First-principles data

According to DFT-PBE, monoclinic InGa4AlN6 [Cm] has a heat of formation of -0.44 eV atom⁻¹.